Task: estimate the PBEsol result for Sc replacing Ti in Hf₂O₈SiTi (I4̄m2, No. 119) (1 in 4).
Answer: ΔE_sub 2.68 eV

Task: estimate the LDA result for As substituting for Si (next to 3 Ge and 1 Si) in Ge3Si (C2) (1 in 6) (remark: doubtful: it includes the strain energy of another functional's geometry).
Answer: ΔE_sub 0.29 eV

Task: estimate the r2SCAN+D3(BJ)-ATM result for Ti substituting for Zn (site 2 of 2) in Zn3V2O8 (Cmce) (1 in 6).
Answer: ΔE_sub -2.95 eV

Q: What does AM05 give for In substituting for Bi in Sr3Pd4Bi2Sb2 (P-3m1) (1 in 8) (remark: doubtful: it includes the strain energy of another functional's geometry)?
A: The ΔE_sub is -0.23 eV.

Q: What does PBEsol give for Mn replacing Co in CoErIn₅ (P4/mmm, No. 123) (1 in 4) (remark: doubtful)?
A: The ΔE_sub is 0.54 eV.

Q: What does HSE06 give for Sb replacing S (site 2 of 2) in Sc₂S₃ (discandium trisulfide) (Fddd, No. 70) (1 in 24) (remark: doubtful: it includes the strain energy of another functional's geometry)?
A: The ΔE_sub is 3.77 eV.

Q: What does SevenNet-l3i5+D3(BJ) (machine-learned potential) give for Ge replacing Ti in O₄Sn₂Ti (P4₂/mbc, No. 135) (1 in 4)?
A: The ΔE_sub is 4.06 eV.

Q: What does HSE06 give for W substituting for Ge in rutile GeO2 (P42/mnm) (1 in 16)?
A: The ΔE_sub is 0.62 eV.

Q: What does r²SCAN give for P substituting for Te (site 4 of 8) in Hg7ZnTe8 (Pm) (1 in 16)?
A: The ΔE_sub is 1.06 eV.

Q: What does r2SCAN+rVV10 give for Cu replacing Ge in spinel nickel orthogermanate (1 in 8) (remark: doubtful)?
A: The ΔE_sub is 4.27 eV.

Q: What does rev-vdW-DF2 give for Mo substituting for Ga in β-GaSe (P63/mmc) (1 in 16) (remark: doubtful)?
A: The ΔE_sub is 3.07 eV.

Q: What does HSE06 give for Ag substituting for Au (7-fold site) in Au3Sn2Sb2 (C2/m) (1 in 12)?
A: The ΔE_sub is 0.45 eV.